| compound | system | functional | remark | result |
|---|---|---|---|---|
| bare Pnma-NiSi(010) (shortest cell edge along b) | surface Ni atom (bonded to 4 Si, and to 2 Si of the adsorbate; 0.2 Å above the adsorbate-free surface's top heavy atom) beside reacted Si2H6 (split into H4Si2 (on Ni) and 2 × H (on Si)), at a coverage of 0.89/nm² | r²SCAN ΔSCF on r²SCAN+rVV10 geometries | its lab check passed, but had no case like this; the thin slab distorts; the surface is metastable, as it has a lower form; its calibration, in a metal, may not carry over; other products may be lower | core-level Ni 2p3/2 binding energy (from the Fermi level, calibrated to one measured line) 853.64 eV |
| clean (110) surface of NiAl | surface Ni atom (bonded to 6 Al and 4 Ni, and to C of the adsorbate; level with the adsorbate-free surface's top heavy atom; one of 2 alike) beside intact adsorbed Cr(CO)6, at a coverage of 1.08/nm² | r²SCAN ΔSCF on r²SCAN+rVV10 geometries | its lab check passed, but had no case like this; at best metastable, as a reacted form is lower | core-level Ni 2p3/2 binding energy (from the Fermi level, calibrated to one measured line) 853.57 eV; core-level Ni 2p3/2 binding-energy shift (relative to the substrate's own line) 0.69 eV; initial-state part of the Ni 2p3/2 shift (relative to the substrate's own line) 0.69 eV; final-state (screening) part of the Ni 2p3/2 shift (relative to the substrate's own line) 0.00 eV |